{"formula": "C6H16Cu2F4N2O6P2", "sg": "P21/c, #14", "xc": "r2SCAN+rVV10", "C 2p orbital occupancy per atom": 3.0, "VBM-referenced center of mass of the occupied C 2p partial DOS [eV]": -4.88, "P 3p orbital occupancy per atom": 1.0, "VBM-referenced center of mass of the occupied P 3p partial DOS [eV]": -5.92, "O 2p orbital occupancy per atom": 5.1, "VBM-referenced center of mass of the occupied O 2p partial DOS [eV]": -3.57}
{"formula": "LaNiRhZn", "sg": "R3m, #160", "xc": "r²SCAN", "Rh 4d orbital occupancy per atom": 8.6, "centre of gravity of the occupied Rh 4d states with respect to the Fermi energy [eV]": -2.35, "Zn 3d orbital occupancy per atom": 9.9, "centre of gravity of the occupied Zn 3d states with respect to the Fermi energy [eV]": -7.17}
{"formula": "La6Mg23Te", "sg": "Fm-3m, #225", "xc": "r²SCAN", "La 5d orbital occupancy per atom": 3.0, "centre of gravity of the occupied La 5d states with respect to the Fermi energy [eV]": -1.36, "La 4f orbital occupancy per atom": 0.1, "centre of gravity of the occupied La 4f states with respect to the Fermi energy [eV]": -1.02, "Te 5s orbital occupancy per atom": 1.6, "centre of gravity of the occupied Te 5s states with respect to the Fermi energy [eV]": -11.79}
{"formula": "LiCmP4O12", "sg": "C2/c, #15", "xc": "r²SCAN", "O 2p orbital occupancy per atom": 5.0, "VBM-referenced center of mass of the occupied O 2p partial DOS [eV]": -3.43}
{"formula": "Na15Sn4", "sg": "I-43d, #220", "xc": "r²SCAN", "Sn 5s orbital occupancy per atom": 1.7, "centre of gravity of the occupied Sn 5s states with respect to the Fermi energy [eV]": -6.40, "Sn 5p orbital occupancy per atom": 3.9, "centre of gravity of the occupied Sn 5p states with respect to the Fermi energy [eV]": -0.84}
{"formula": "Ta4Nb3V", "sg": "P4/mmm, #123", "xc": "r²SCAN", "Ta 5d orbital occupancy per atom": 4.0, "centre of gravity of the occupied Ta 5d states with respect to the Fermi energy [eV]": -1.74, "Nb 4d orbital occupancy per atom": 4.3, "centre of gravity of the occupied Nb 4d states with respect to the Fermi energy [eV]": -1.73, "V 3d orbital occupancy per atom": 3.8, "centre of gravity of the occupied V 3d states with respect to the Fermi energy [eV]": -1.57}
{"formula": "PbY3O6", "sg": "R-3, #148", "xc": "r²SCAN", "O 2p orbital occupancy per atom": 4.9, "VBM-referenced center of mass of the occupied O 2p partial DOS [eV]": -2.65}
{"formula": "Rb3K3Se4S2", "sg": "P-62m", "xc": "r2SCAN+rVV10", "S 3p orbital occupancy per atom": 4.8, "VBM-referenced center of mass of the occupied S 3p partial DOS [eV]": -2.07}
{"formula": "CaLa3Ir2", "sg": "Ibam, #72", "xc": "r²SCAN", "La 5d orbital occupancy per atom": 2.2, "centre of gravity of the occupied La 5d states with respect to the Fermi energy [eV]": -2.06, "La 4f orbital occupancy per atom": 0.2, "centre of gravity of the occupied La 4f states with respect to the Fermi energy [eV]": -2.21, "Ir 5d orbital occupancy per atom": 8.1, "centre of gravity of the occupied Ir 5d states with respect to the Fermi energy [eV]": -2.49}
{"formula": "CuInHfSe4", "sg": "Imma", "xc": "r²SCAN", "Se 4p orbital occupancy per atom": 4.6, "VBM-referenced center of mass of the occupied Se 4p partial DOS [eV]": -3.04}
{"formula": "SrPd2Si", "sg": "Cmcm, #63", "xc": "r²SCAN", "Pd 4d orbital occupancy per atom": 9.4, "centre of gravity of the occupied Pd 4d states with respect to the Fermi energy [eV]": -3.53, "Si 3p orbital occupancy per atom": 3.1, "centre of gravity of the occupied Si 3p states with respect to the Fermi energy [eV]": -3.51}
{"formula": "Lu3Pd2Ga9", "sg": "Immm", "xc": "r²SCAN", "Ga 4s orbital occupancy per atom": 0.9, "centre of gravity of the occupied Ga 4s states with respect to the Fermi energy [eV]": -7.67, "Ga 4p orbital occupancy per atom": 2.2, "centre of gravity of the occupied Ga 4p states with respect to the Fermi energy [eV]": -4.17}
{"formula": "MgGaAlTe4", "sg": "I-4, #82", "xc": "r2SCAN+rVV10", "Te 5p orbital occupancy per atom": 4.6, "VBM-referenced center of mass of the occupied Te 5p partial DOS [eV]": -1.94}
{"formula": "Tl4CeSe4", "sg": "C2/m, #12", "xc": "r2SCAN+rVV10", "Se 4p orbital occupancy per atom": 4.4, "VBM-referenced center of mass of the occupied Se 4p partial DOS [eV]": -1.84}
{"formula": "YMgSn2", "sg": "I-42m, #121", "xc": "r²SCAN", "Y 4d orbital occupancy per atom": 2.3, "centre of gravity of the occupied Y 4d states with respect to the Fermi energy [eV]": -2.29, "Sn 5s orbital occupancy per atom": 1.5, "centre of gravity of the occupied Sn 5s states with respect to the Fermi energy [eV]": -7.45, "Sn 5p orbital occupancy per atom": 3.2, "centre of gravity of the occupied Sn 5p states with respect to the Fermi energy [eV]": -2.57}
{"formula": "Mn2Al3", "sg": "I4/mmm, #139", "xc": "r²SCAN", "Mn 3d orbital occupancy per atom": 5.8, "centre of gravity of the occupied Mn 3d states with respect to the Fermi energy [eV]": -2.39, "Al 3p orbital occupancy per atom": 2.3, "centre of gravity of the occupied Al 3p states with respect to the Fermi energy [eV]": -3.95}